Crystal	Space group	System	Functional	Volume per atom [Å³ per atom]
As3S3O2	No. 139	-	rVV10	17.0
Cd3HgF8	No. 6	-	DFT-PBEsol	12.3
Ga3BSb4	No. 115	-	PET-MAD-S 1.6+D3(BJ) (machine-learned potential)	25.4
CdLa3O	No. 221	-1% uniaxial strain parallel to [110]	r²SCAN+D3(BJ)	25.7